We ran r2SCAN meta-GGA on rhombohedral Mg2ScPaS6 (R3, #146) and found that its mean Bader atomic volume of magnesium is 5.9 Å³, its mean Bader atomic volume of scandium is 10.3 Å³, its mean Bader atomic volume of protactinium is 18.6 Å³ and its mean Bader atomic volume of sulfur is 29.9 Å³.
When monoclinic C17H18O3 (Cc, #9) is calculated with r2SCAN+rVV10, the mean Bader atomic volume of carbon is 9.8 Å³, the mean Bader atomic volume of hydrogen is 6.4 Å³ and the mean Bader atomic volume of oxygen is 14.2 Å³.
We ran r2SCAN meta-GGA on trigonal LiMgIrCl6 (P-31c, #163) and found that its mean Bader atomic volume of lithium is 4.1 Å³, its mean Bader atomic volume of magnesium is 5.4 Å³, its mean Bader atomic volume of iridium is 14.9 Å³ and its mean Bader atomic volume of chlorine is 27.6 Å³.
When K2AuTaSe4 (Fddd) is calculated with r2SCAN+rVV10, the mean Bader atomic volume of potassium is 22.5 Å³, the mean Bader atomic volume of gold is 26.6 Å³, the mean Bader atomic volume of tantalum is 15.3 Å³ and the mean Bader atomic volume of selenium is 37.0 Å³.
We ran r2SCAN meta-GGA on orthorhombic ZnSn2O2(PO4)2 (Fdd2, #43) and found that its mean Bader atomic volume of zinc is 11.2 Å³, its mean Bader atomic volume of tin is 10.0 Å³, its mean Bader atomic volume of phosphorus is 2.8 Å³ and its mean Bader atomic volume of oxygen is 14.9 Å³.
When triclinic C13H12Br2N4OPb (P-1, #2) is calculated with r2SCAN+rVV10, the mean Bader atomic volume of lead is 23.6 Å³, the mean Bader atomic volume of carbon is 9.4 Å³, the mean Bader atomic volume of oxygen is 16.2 Å³, the mean Bader atomic volume of nitrogen is 13.3 Å³, the mean Bader atomic volume of hydrogen is 6.2 Å³ and the mean Bader atomic volume of bromine is 40.6 Å³.
We ran r2SCAN+U on triclinic Ni3Mo2O8(SeO3) (P-1, #2) and found that its mean Bader atomic volume of nickel is 8.7 Å³, its mean Bader atomic volume of molybdenum is 9.1 Å³, its mean Bader atomic volume of selenium is 15.4 Å³ and its mean Bader atomic volume of oxygen is 12.8 Å³.
When Y4P3Se (I4/mmm) is calculated with r2SCAN meta-GGA, the mean Bader atomic volume of yttrium is 15.2 Å³, the mean Bader atomic volume of phosphorus is 31.2 Å³ and the mean Bader atomic volume of selenium is 30.4 Å³.
We ran r2SCAN+rVV10 on monoclinic NH4Y(C2O4)(SO4)·H2O (P2_1/c, #14) and found that its mean Bader atomic volume of nitrogen is 14.0 Å³, its mean Bader atomic volume of hydrogen is 2.3 Å³, its mean Bader atomic volume of yttrium is 12.0 Å³, its mean Bader atomic volume of carbon is 4.2 Å³, its mean Bader atomic volume of sulfur is 3.4 Å³ and its mean Bader atomic volume of oxygen is 15.0 Å³.
We ran r2SCAN meta-GGA on orthorhombic CaPtInSn (Cmc2_1, #36) and found that its mean Bader atomic volume of calcium is 14.2 Å³, its mean Bader atomic volume of platinum is 27.4 Å³, its mean Bader atomic volume of indium is 23.3 Å³ and its mean Bader atomic volume of tin is 25.6 Å³.
We ran r2SCAN+rVV10 on monoclinic C15H13N3O2 (Pc, #7) and found that its mean Bader atomic volume of carbon is 11.0 Å³, its mean Bader atomic volume of hydrogen is 6.2 Å³, its mean Bader atomic volume of oxygen is 16.3 Å³ and its mean Bader atomic volume of nitrogen is 11.7 Å³.
We ran r2SCAN meta-GGA on rhombohedral Ni3Ir2 (R-3m, #166) and found that its mean Bader atomic volume of nickel is 10.7 Å³ and its mean Bader atomic volume of iridium is 15.1 Å³.
When tetragonal CaAu2Zn2 (I4/mmm, #139) is calculated with r2SCAN meta-GGA, the mean Bader atomic volume of calcium is 14.4 Å³, the mean Bader atomic volume of gold is 26.8 Å³ and the mean Bader atomic volume of zinc is 16.2 Å³.
When trigonal Sc2CHF (P3m1, #156) is calculated with r2SCAN meta-GGA, the mean Bader atomic volume of scandium is 9.5 Å³, the mean Bader atomic volume of carbon is 17.1 Å³, the mean Bader atomic volume of hydrogen is 8.6 Å³ and the mean Bader atomic volume of fluorine is 12.7 Å³.
We ran r2SCAN meta-GGA on Dy5Ge3B (P63/mcm) and found that its mean Bader atomic volume of dysprosium is 17.9 Å³, its mean Bader atomic volume of germanium is 31.7 Å³ and its mean Bader atomic volume of boron is 18.6 Å³.
We ran r2SCAN meta-GGA on orthorhombic Rb2PtAuO4 (Amm2, #38) and found that its mean Bader atomic volume of rubidium is 27.0 Å³, its mean Bader atomic volume of platinum is 24.5 Å³, its mean Bader atomic volume of gold is 23.0 Å³ and its mean Bader atomic volume of oxygen is 15.9 Å³.
When monoclinic ZnCr2(SeO3)4 (Pc, #7) is calculated with r2SCAN+U, the mean Bader atomic volume of zinc is 10.6 Å³, the mean Bader atomic volume of chromium is 7.8 Å³, the mean Bader atomic volume of selenium is 15.0 Å³ and the mean Bader atomic volume of oxygen is 14.3 Å³.
We ran r2SCAN meta-GGA on tetragonal HfTiFe2Rh2Al2 (P-4m2, #115) and found that its mean Bader atomic volume of hafnium is 12.0 Å³, its mean Bader atomic volume of titanium is 9.1 Å³, its mean Bader atomic volume of iron is 15.5 Å³, its mean Bader atomic volume of rhodium is 22.1 Å³ and its mean Bader atomic volume of aluminum is 6.6 Å³.
When triclinic FeS2O6 (P-1, #2) is calculated with r2SCAN+U, the mean Bader atomic volume of iron is 9.6 Å³, the mean Bader atomic volume of sulfur is 8.4 Å³ and the mean Bader atomic volume of oxygen is 15.4 Å³.
We ran r2SCAN meta-GGA on tetragonal Li3B5O8(OH)2 (P4_12_12, #92) and found that its mean Bader atomic volume of lithium is 3.2 Å³, its mean Bader atomic volume of hydrogen is 2.0 Å³, its mean Bader atomic volume of boron is 1.4 Å³ and its mean Bader atomic volume of oxygen is 14.9 Å³.
When tetragonal AgMnOS (P4/nmm, #129) is calculated with r2SCAN meta-GGA, the mean Bader atomic volume of silver is 19.4 Å³, the mean Bader atomic volume of manganese is 10.1 Å³, the mean Bader atomic volume of oxygen is 12.7 Å³ and the mean Bader atomic volume of sulfur is 22.6 Å³.
When orthorhombic Ba2SrAl2Si2 (Immm, #71) is calculated with r2SCAN meta-GGA, the mean Bader atomic volume of barium is 31.7 Å³, the mean Bader atomic volume of strontium is 21.5 Å³, the mean Bader atomic volume of aluminum is 19.2 Å³ and the mean Bader atomic volume of silicon is 42.4 Å³.
When tetragonal CaRuIrC2 (I-4m2, #119) is calculated with r2SCAN meta-GGA, the mean Bader atomic volume of calcium is 13.6 Å³, the mean Bader atomic volume of ruthenium is 15.1 Å³, the mean Bader atomic volume of iridium is 17.2 Å³ and the mean Bader atomic volume of carbon is 12.6 Å³.
When monoclinic CoBrF (C2/m, #12) is calculated with r2SCAN+U+rVV10, the mean Bader atomic volume of cobalt is 10.6 Å³, the mean Bader atomic volume of bromine is 30.8 Å³ and the mean Bader atomic volume of fluorine is 13.6 Å³.
When C7H13ClN2O (P-1) is calculated with r2SCAN+rVV10, the mean Bader atomic volume of carbon is 9.1 Å³, the mean Bader atomic volume of hydrogen is 5.5 Å³, the mean Bader atomic volume of oxygen is 15.1 Å³, the mean Bader atomic volume of nitrogen is 12.5 Å³ and the mean Bader atomic volume of chlorine is 35.2 Å³.
We ran r2SCAN meta-GGA on tetragonal Sr2Zn4In3Al (P-4m2, #115) and found that its mean Bader atomic volume of strontium is 20.2 Å³, its mean Bader atomic volume of zinc is 21.7 Å³, its mean Bader atomic volume of indium is 27.6 Å³ and its mean Bader atomic volume of aluminum is 20.1 Å³.
We ran r2SCAN+U on Y5Co2O12 (P1) and found that its mean Bader atomic volume of yttrium is 12.3 Å³, its mean Bader atomic volume of cobalt is 6.6 Å³ and its mean Bader atomic volume of oxygen is 13.5 Å³.
We ran r2SCAN meta-GGA on orthorhombic Ca3Rh2Pt2Ge4 (Immm, #71) and found that its mean Bader atomic volume of calcium is 13.5 Å³, its mean Bader atomic volume of rhodium is 19.9 Å³, its mean Bader atomic volume of platinum is 29.0 Å³ and its mean Bader atomic volume of germanium is 19.6 Å³.
We ran r2SCAN meta-GGA on cubic CaMg2In (F-43m, #216) and found that its mean Bader atomic volume of calcium is 15.4 Å³, its mean Bader atomic volume of magnesium is 17.3 Å³ and its mean Bader atomic volume of indium is 49.4 Å³.
When Ba4ZrAs4 (P42/nmc) is calculated with r2SCAN+rVV10, the mean Bader atomic volume of barium is 30.5 Å³, the mean Bader atomic volume of zirconium is 16.1 Å³ and the mean Bader atomic volume of arsenic is 44.6 Å³.
When triclinic SrCaBiAmO6 (P-1, #2) is calculated with r2SCAN meta-GGA, the mean Bader atomic volume of strontium is 16.6 Å³, the mean Bader atomic volume of calcium is 12.8 Å³, the mean Bader atomic volume of bismuth is 17.0 Å³, the mean Bader atomic volume of americium is 14.7 Å³ and the mean Bader atomic volume of oxygen is 15.0 Å³.
When tetragonal CaPdF4 (I4/mcm, #140) is calculated with r2SCAN meta-GGA, the mean Bader atomic volume of calcium is 11.5 Å³, the mean Bader atomic volume of palladium is 16.4 Å³ and the mean Bader atomic volume of fluorine is 13.1 Å³.